Calculations on interstitial Cr in alpha-GeSe [Pnma] with r²SCAN+rVV10 yield a nearest-neighbour Cr–Ge distance, charge state +2 of 2.48 Å, a nearest-neighbour Cr–Se distance, charge state +1 of 2.49 Å and a nearest-neighbour Cr–Se distance, charge state 0 of 2.39 Å.